When the removal of one surface atom as Cu(g) on O-adsorbed Cu(111) (θ = 6.1 O/nm², initially adsorbate-free surface) (in-plane supercell area: 0.66 nm2) is calculated with rev-vdW-DF2//r2SCAN+rVV10 (remark: not checked against measurements; an upper bound), the removal energy at the easiest site found, with any ligands taken from the surface is 4.15 eV. We ran RPBE//r2SCAN+rVV10 on the removal of one surface atom as AlF3(g) on surface of amorphous Al2O3, initially clean, on which O atoms at an areal density of 7.2 nm⁻² have each been replaced with 2 F (in-plane supercell area: 1.11 nm2) (remark: not checked against measurements; a rebuilt layer, which a real surface needn't reach; an upper bound; one patch of a glass that a learned potential made; the slab may be too thin) and found that its removal energy at the easiest site found, with any ligands taken from the surface is 3.49 eV. When the removal of one surface atom as CH4(g) on H adsorbed on clean diamond C(100)-2×1 with unbuckled dimers, 19.8 atoms/nm² (in-plane supercell area: 1.01 nm2) is calculated with HSE06//r2SCAN+rVV10 (remark: not checked against measurements; a rebuilt layer, which a real surface needn't reach; an upper bound; r2SCAN+rVV10's magnetism here may be an artefact), the removal energy at the easiest site found, with any ligands taken from the surface is 0.77 eV. When the removal of one surface atom as H2O(g) on β-Ga2O3 (010) facet (fluorinated, rearranged, F in terminal and bridging positions) after an areal HF uptake of 1.5 nm⁻² (in-plane supercell area: 1.37 nm2) is calculated with rev-vdW-DF2//r2SCAN+rVV10 (remark: not checked against measurements; a rebuilt layer, which a real surface needn't reach; an upper bound), the removal energy at the easiest site found, with any ligands taken from the surface is 1.57 eV. We ran RPBE//r2SCAN+rVV10 on the removal of one surface atom as Ag(g) on Cl-adsorbed Ag(100) (θ = 12.0 Cl/nm², initially adsorbate-free surface) (in-plane supercell area: 1.33 nm2) (remark: not checked against measurements; a rebuilt layer, which a real surface needn't reach; an upper bound) and found that its removal energy at the easiest site found, with any ligands taken from the surface is 1.90 eV. When the removal of one surface atom as SiF(g) on Si(100)-(2×1):H (one H on each dimer atom) with 5.1 H per nm² replaced by F (in-plane supercell area: 1.18 nm2) is calculated with HSE06//r2SCAN+rVV10 (remark: not checked against measurements; an upper bound), the removal energy at the easiest site found, with any ligands taken from the surface is 6.01 eV. When the removal of one surface atom as ZnF2(g) on hydroxylated wurtzite ZnO(0001), with 5.6 bridging OH per nm², after replacing 1.8 OH per nm² by F (1.08 nm² cell) is calculated with HSE06//r2SCAN+rVV10 (remark: not checked against measurements; an upper bound; the polar slab has an unscreened field), the removal energy at the easiest site found, with any ligands taken from the surface is 3.88 eV. We ran RPBE//r2SCAN+rVV10 on the removal of one surface atom as InCl3(g) on initially bare InP(110), after adsorbing 6.1 HCl per nm² (1.47 nm² cell) (remark: not checked against measurements; a rebuilt layer, which a real surface needn't reach; an upper bound) and found that its removal energy at the easiest site found, with any ligands taken from the surface is 1.58 eV. We ran RPBE//r2SCAN+rVV10 on the removal of one surface atom as GaF3(g) on GaN(0001) after 5.7 HF per nm² adsorb on a surface having three Ga–OH and one Ga–H2O per four top-layer Ga atoms (in-plane supercell area: 1.05 nm2) (remark: not checked against measurements; a rebuilt layer, which a real surface needn't reach; an upper bound; the polar slab has an unscreened field; the starting surface has a lower form) and found that its removal energy at the easiest site found, with any ligands taken from the surface is 1.83 eV. We ran HSE06//r2SCAN+rVV10 on the removal of one surface atom as SiF(g) on Si0.5Ge0.5(100), with OH on each dimer's Si and H on its Ge, on alternate sides of the row, after replacing 0.8 OH per nm² by F (1.23 nm² cell) (remark: not checked against measurements; an upper bound; one random arrangement of the alloy) and found that its removal energy at the easiest site found, with any ligands taken from the surface is 5.92 eV. We ran r2SCAN+rVV10 on the removal of one surface atom as AlCl3(g) on NH2/NH3-terminated AlN(0001) (3:1, one ligand on every top Al) after NH2-to-Cl exchange at 6.0 sites/nm² (in-plane supercell area: 1.00 nm2) (remark: not checked against measurements; a rebuilt layer, which a real surface needn't reach; an upper bound; the polar slab has an unscreened field) and found that its removal energy at the easiest site found, with any ligands taken from the surface is 5.28 eV. When the removal of one surface atom as MoOCl4(g) on Mo(110) with 7.2 Cl atoms per nm² coadsorbed with a pre-existing (2×1) half monolayer of O in three-fold hollow sites (in-plane supercell area: 1.12 nm2) is calculated with rev-vdW-DF2//r2SCAN+rVV10 (remark: not checked against measurements; a rebuilt layer, which a real surface needn't reach; an upper bound), the removal energy at the easiest site found, with any ligands taken from the surface is 5.06 eV. We ran r2SCAN+rVV10 on the removal of one surface atom as Ir(g) on initially bare Ir(111), after adsorbing 5.2 Br per nm² (0.76 nm² cell) (remark: not checked against measurements; an upper bound) and found that its removal energy at the easiest site found, with any ligands taken from the surface is 8.29 eV. When the removal of one surface atom as H2O(g) on initially bare monoclinic HfO2(-111), after adsorbing 3.1 HF per nm² (1.31 nm² cell) is calculated with RPBE//r2SCAN+rVV10 (remark: not checked against measurements; a rebuilt layer, which a real surface needn't reach; an upper bound), the removal energy at the easiest site found, with any ligands taken from the surface is 0.83 eV. When the removal of one surface atom as AlBr(g) on Br-adsorbed Al(111) (θ = 10.9 Br/nm², initially adsorbate-free surface) (in-plane supercell area: 0.83 nm2) is calculated with r2SCAN+rVV10 (remark: not checked against measurements; a rebuilt layer, which a real surface needn't reach; an upper bound), the removal energy at the easiest site found, with any ligands taken from the surface is 2.19 eV. When the removal of one surface atom as GaCl3(g) on rearranged OH-terminated amorphous InGaZnO4 with 6.9 OH/nm² replaced by Cl (in-plane supercell area: 1.16 nm2) is calculated with RPBE//r2SCAN+rVV10 (remark: not checked against measurements; a rebuilt layer, which a real surface needn't reach; an upper bound; one patch of a glass that a learned potential made), the removal energy at the easiest site found, with any ligands taken from the surface is 1.75 eV. We ran RPBE//r2SCAN+rVV10 on the removal of one surface atom as H2O(g) on In2O3(111) (bixbyite phase, hydroxylated, 3.4 μ-OH/nm²) + 3.4 adsorbed HF/nm² (in-plane supercell area: 1.78 nm2) (remark: not checked against measurements; a rebuilt layer, which a real surface needn't reach; an upper bound) and found that its removal energy at the easiest site found, with any ligands taken from the surface is 0.74 eV. We ran HSE06//r2SCAN+rVV10 on the removal of one surface atom as TiF4(g) on initially clean rutile TiO2(110) with 7.8 adsorbed HF molecules per nm² (in-plane supercell area: 1.15 nm2) (remark: not checked against measurements; a rebuilt layer, which a real surface needn't reach; an upper bound; sensitive to the slab's thickness) and found that its removal energy at the easiest site found, with any ligands taken from the surface is 1.16 eV. When the removal of one surface atom as Ru(g) on RuAl (110) surface, bare before adsorption, with 8.0 × 10¹⁴ N atoms/cm² adsorbed (in-plane supercell area: 1.00 nm2) is calculated with RPBE//r2SCAN+rVV10 (remark: not checked against measurements; an upper bound; r2SCAN+rVV10's magnetism here may be an artefact; this coverage is unstable against its neighbours, or a lower structure was missed), the removal energy at the easiest site found, with any ligands taken from the surface is 6.56 eV. We ran rev-vdW-DF2//r2SCAN+rVV10 on the removal of one surface atom as SiF(g) on 4H-SiC(0001), with one H on each top Si atom, after adsorbing 3.1 HF per nm² (in-plane supercell area: 0.98 nm2) (remark: not checked against measurements; a rebuilt layer, which a real surface needn't reach; an upper bound; on the hexagonally stacked one of this polytype's two terraces) and found that its removal energy at the easiest site found, with any ligands taken from the surface is 8.58 eV. We ran HSE06//r2SCAN+rVV10 on the removal of one surface atom as MgCl2(g) on Cl-substituted hydroxylated MgO(111) (13.1 bridging OH/nm² before substitution, 3.3 OH/nm² replaced) (in-plane supercell area: 0.92 nm2) (remark: not checked against measurements; an upper bound) and found that its removal energy at the easiest site found, with any ligands taken from the surface is 4.98 eV. We ran rev-vdW-DF2//r2SCAN+rVV10 on the removal of one surface atom as RuO3(g) on O-adsorbed Ru(10-10) (θ = 6.5 O/nm², initially adsorbate-free surface) (in-plane supercell area: 0.92 nm2) (remark: not checked against measurements; an upper bound; r2SCAN+rVV10's magnetism here may be an artefact) and found that its removal energy at the easiest site found, with any ligands taken from the surface is 7.89 eV. When the removal of one surface atom as SiF4(g) on α-quartz SiO2(0001) terminated by 9.7 geminal silanols per nm², after OH → F exchange of 6.3 per nm² (in-plane supercell area: 1.44 nm2) is calculated with RPBE//r2SCAN+rVV10 (remark: not checked against measurements; an upper bound), the removal energy at the easiest site found, with any ligands taken from the surface is 1.97 eV. We ran HSE06//r2SCAN+rVV10 on the removal of one surface atom as SnCl4(g) on clean rutile SnO2(110) surface after O → 2 Cl exchange at 2.3 O sites per nm² (in-plane supercell area: 1.29 nm2) (remark: not checked against measurements; an upper bound; sensitive to the slab's thickness) and found that its removal energy at the easiest site found, with any ligands taken from the surface is 7.35 eV.